Simulation summary

## amorphous InGaZnO$_{4}$, O atom (bonded to 2 In and 1 Zn; 2.59 Å from the defect) at interstitial H (charge -1; as H on metal; nearest metals Zn at 1.6 Å, In at 2.0 Å, Zn at 2.5 Å, Zn at 2.5 Å and Ga at 3.0 Å)
HSE06 on r²SCAN geometries results
remark: such values missed their lab check; a learned potential made the glass; usually not the lowest form at this charge
quadrupole coupling C_Q of ¹⁷O: 4.91 MHz